Simulation summary

Sr3GeO (Pm-3m), on the lattice of Ca3GeO by r²SCAN+D3(BJ) -> density of states N(E) averaged over approximately E_F ± 0.2 eV 0.027 states/eV per atom
Fe2CoPd2Ni (P4mm) by r²SCAN+rVV10 -> density of states N(E) averaged over approximately E_F ± 0.2 eV 0.832 states/eV per atom, spin polarization near the Fermi level -67.59 %, max. atomic spin moment m_s 3.193 Bohr magnetons
Y2Ni2Ga (Immm) by DFT (LDA) -> density of states N(E) averaged over approximately E_F ± 0.2 eV 0.689 states/eV per atom
CaMn2Si2N (I4/mmm) by r²SCAN+SOC (remark: not the ground state) -> density of states N(E) averaged over approximately E_F ± 0.2 eV 0.526 states/eV per atom, max. atomic spin moment m_s 2.607 Bohr magnetons, largest absolute orbital contribution to an atom's magnetic moment 0.010 Bohr magnetons
LaPtSn (P-6m2), -1.2% biaxial strain in the (11-20) plane by HSEsol -> density of states N(E) averaged over approximately E_F ± 0.2 eV 0.311 states/eV per atom, average v_F 6.230 10⁵ m/s, energy difference ΔE with respect to the unstrained lattice 1.662 meV atom⁻¹, mean biaxial stress (tension positive) -1.020 GPa
Hf5Ta (No. 189) by OFR2 -> density of states N(E) averaged over approximately E_F ± 0.2 eV 1.168 states/eV per atom
OSc6 (No. 162), uniaxial ε_[0001] = -4.5%, ε_⊥ = 0 by DFT-r2SCAN -> density of states N(E) averaged over approximately E_F ± 0.2 eV 1.314 states/eV per atom, energy difference ΔE with respect to the unstrained lattice 18.24 meV atom⁻¹, σ (uniaxial, tension positive) -6.476 GPa
InNbTi2 (No. 123) by WC -> density of states N(E) averaged over approximately E_F ± 0.2 eV 0.995 states/eV per atom, average v_F 3.225 10⁵ m/s
B4Ni (No. 166) by DFT (LDA) -> density of states N(E) averaged over approximately E_F ± 0.2 eV 0.173 states/eV per atom
Ir2LaZr2 (No. 139), at 1 GPa by DFT (LDA) -> density of states N(E) averaged over approximately E_F ± 0.2 eV 0.749 states/eV per atom
Au2Nb (No. 63) by DFT-PBEsol -> density of states N(E) averaged over approximately E_F ± 0.2 eV 0.539 states/eV per atom, Hill-averaged shear modulus G_H 63.53 GPa, Hill Young's modulus E_H 172.3 GPa, ħω_p (directional average) 3.518 eV, product of resistivity and electron mean free path, averaged over directions 16.61 10⁻¹⁶ Ω m², Voigt-Reuss-Hill Poisson ratio ν_VRH 0.356
Hf2Ta3Pt (R-3m) by DFT-PBEsol -> density of states N(E) averaged over approximately E_F ± 0.2 eV 0.695 states/eV per atom